Simulation summary

When an O vacancy (charge +1; the missing O was bonded to 3 Ga; nearest metals Ga at 1.9 Å, Ga at 2.1 Å, Ga at 2.9 Å, Ga at 3.0 Å and Zn at 3.5 Å) in amorphous gallium-zinc oxide (5:1 Ga:Zn) is calculated with LAK on r2SCAN geometries (remark: not checked against measurements; a learned potential made the glass; this form is never the stable one in HSE06), the root-mean-square width of the entire electron spin resonance spectrum arising from indium, gallium and hydrogen hyperfine interactions is 107.8 mT, the second-moment width √M_2 of the full In, Ga and H ESR hyperfine envelope omitting the nucleus with the largest share of M_2 is 10.5 mT and the effective fraction of the ~170-atom cell over which the spin is delocalised (participation ratio) is 0.030.
We ran r2SCAN meta-GGA on an O vacancy holding one H (charge 0; as H on metal; the missing O was bonded to 1 Ga and 2 Zn; nearest metals Ga at 1.8 Å, Zn at 1.9 Å, Zn at 1.9 Å, Zn at 3.2 Å and Zn at 3.3 Å) in amorphous gallium-zinc oxide (1:5 Ga:Zn) (remark: not checked against measurements; a learned potential made the glass; it may ionize in a larger cell; this form is never the stable one in HSE06) and found that its root-mean-square width of the entire electron spin resonance spectrum arising from indium, gallium and hydrogen hyperfine interactions is 134.6 mT, its second-moment width √M_2 of the full In, Ga and H ESR hyperfine envelope omitting the nucleus with the largest share of M_2 is 3.2 mT and its effective fraction of the ~150-atom cell over which the spin is delocalised (participation ratio) is 0.030.